DFT results

When a surface Hf atom (bonded to 6 O, and to Cl of the adsorbate; 1.3 Å below the adsorbate-free surface's top heavy atom) beside the adsorbed product of the step MoO2Cl2 → MoO2Cl* + Cl* on clean (1̄11) face of HfO₂ in the monoclinic phase (areal coverage of 0.76 per square nanometer) is calculated with PBEsol ΔSCF on r2SCAN+rVV10 geometries (remark: its lab check passed, but had no case like this; the product may have lower forms; less sure for a transition metal in a compound), the XPS chemical shift of Hf 4f7/2 from the substrate component is 0.09 eV.